Calculated properties

InN [F-43m]
functional: DFT-PBE
shear modulus (Hill average): 52.69 GPa
Young's modulus (Hill average): 138.4 GPa
energy relative to the wurtzite structure: 9.64 meV/atom
Poisson's ratio (Hill average): 0.314
Vickers hardness (empirical estimate): 7.956 GPa
longitudinal speed of sound in a polycrystal: 5.386 km/s
lab value: InN (P63mc): Vickers hardness 11.2 GPa

monoclinic Fe₂GeSi [P2₁]
functional: DFT-r2SCAN
net moment: 0.65 μB per atom
lab value: FeSi0.5Ge0.5 (alloy, cubic FeSi type, P213): saturation moment per atom 0.1 μB (polycrystal, 5 K, spontaneous moment, SQUID magnetometry)

monoclinic CrO₂₀Sn₉ [C2/m]
functional: DFT-r2SCAN
net moment: 0.07 μB per atom

tetragonal Si₃Sn [P-4m2], fixed GeSi₃ cell
functional: DFT-PBEsol
mean distance to the nearest neighbour: 2.336 Å
mean distance from the Sn site to its 4 nearest neighbours: 2.464 Å

tetragonal Mo₆NbTa [P4/mmm]
functional: RPBE
remark: doubtful: it includes the strain energy of another functional's geometry
energy of formation: 0.25 eV per atom

tetragonal CuRuTaTi [P4mm]
functional: PET-OMat-S (machine-learned potential)
bulk modulus: 189 GPa

orthorhombic CFe₅Si [Cmcm]
functional: DFT-PBE
largest spin moment on one atom: 2.620 μB

tetragonal Al₂As₂InP [I-4m2]
functional: DFT-PBEsol
hole mass (harmonic mean over directions): 0.201 m_e